With MACE-MPA-0 (machine-learned potential), we obtain for Sc3ZrRu4 (C2/m, No. 12) a lowest optical phonon at the zone centre (negative if imaginary) of 87.26 cm⁻¹.

With PET-OMat-S (machine-learned potential), we obtain for NiCu2Sn4 (C2/m, No. 12) a lowest optical phonon at the zone centre (negative if imaginary) of 50.69 cm⁻¹.